{"compound": "ScLuO₃", "space_group": "P6₃cm", "method": "DFT (r2SCAN)", "ab-plane hole mass [m_0]": 5.8, "hole effective mass along c [m_0]": 2.3}
{"compound": "TbLiTe₂", "space_group": "P3̄m1", "method": "r2SCAN+rVV10", "ab-plane hole mass [m_0]": 0.31, "hole effective mass along c [m_0]": 2.0}
{"compound": "C₁₁H₁₁F₃N₂O₃S", "space_group": "P1̄", "method": "r2SCAN+rVV10", "hole effective mass at 5° from the b axis [m_0]": 15, "hole effective mass at 12 degrees from the crystallographic a direction [m_0]": 44}
{"compound": "InSmRb₂I₆", "space_group": "R3", "method": "r2SCAN+rVV10", "ab-plane hole mass [m_0]": 0.99, "hole effective mass along c [m_0]": 1.6}
{"compound": "HfCuNaS₃", "space_group": "Cmcm", "method": "DFT (r2SCAN)", "hole effective mass along the a axis [m_0]": 0.31, "hole effective mass along c [m_0]": 1.0, "hole eff. mass (b direction) [m_0]": 50}
{"compound": "TiCsGeI₆", "space_group": "C2", "method": "r2SCAN+U+rVV10", "hole effective mass at 4 degrees from the crystallographic a direction [m_0]": 0.96, "hole effective mass at 4 degrees from the direction perpendicular to the ab plane [m_0]": 3.8, "hole eff. mass (b direction) [m_0]": 5.1}
{"compound": "C4H7KO6", "space_group": "Cc", "method": "r2SCAN+rVV10", "hole mass 4° off the c-axis [m_0]": 5.0, "effective hole mass along a direction tilted 4° from the normal to the b–c plane [m_0]": 22}
{"compound": "Ta₃CrMg₃N₈", "space_group": "R3̄m", "method": "DFT (r2SCAN)", "ab-plane hole mass [m_0]": 1.2, "hole effective mass along c [m_0]": 4.8}
{"compound": "SrRbCs₂Br₅", "space_group": "Immm", "method": "r2SCAN+rVV10", "hole eff. mass (b direction) [m_0]": 0.64, "hole effective mass along the a axis [m_0]": 34}
{"compound": "AlBaRbF₆", "space_group": "P3̄1c", "method": "DFT (r2SCAN)", "ab-plane hole mass [m_0]": 7.3, "hole effective mass along c [m_0]": 2.7}
{"compound": "Y2CoPtO6", "space_group": "P21/c", "method": "r2SCAN+U", "hole mass 5° off the c-axis [m_0]": 1.5, "hole eff. mass (b direction) [m_0]": 1.9, "effective hole mass along a direction tilted 5° from the normal to the b–c plane [m_0]": 3.6}
{"compound": "CeBaP₂", "space_group": "R3̄m", "method": "r2SCAN+rVV10", "ab-plane hole mass [m_0]": 1.1, "hole effective mass along c [m_0]": 1.2}